Computed values

| compound | system | theory | remark | ¹⁷O C_Q [MHz] | asymmetry parameter η of the electric field gradient tensor |
|---|---|---|---|---|---|
| amorphous InGaZnO4 (cooled at 270 K/ps) | O atom (bonded to 1 In, 1 Ga and 1 Zn; to 1 In, 1 Ga and 2 Zn without the defect; 3.45 Å from the defect) at an O vacancy (charge 0; the missing O was bonded to 1 In, 1 Ga and 1 Zn; nearest metals Zn at 1.3 Å, Ga at 2.0 Å, In at 2.4 Å, Ga at 3.2 Å and Ga at 3.5 Å) | r2SCAN meta-GGA | such values missed their lab check; a learned potential made the glass | -3.93 | 0.89 |